Calculated properties

Task: estimate the result of a mean-field microkinetic model on RPBE//rev-vdW-DF2 (worse than guessing on published processes) for Rh thermal ALD process CpRh(CO)2/N2H4 on Rh(100) (doses: 10 Pa for 2 s then 100 Pa for 10 s, with 5 s purges) (remark: this model missed its lab check; the precursor already loosens a ligand as it lands; the model has no sink for the precursor's carbon, so any that stays limits growth; no growth of Rh, with solid C favoured; that may be false, as this functional puts deposition too far uphill).
Answer: net GPC (Rh, 100 °C) 0.00 atoms/nm², net GPC (Rh, 200 °C) 0.00 atoms/nm², net GPC (Rh, 300 °C) 0.00 atoms/nm² and net GPC (Rh, 400 °C) 0.028 atoms/nm²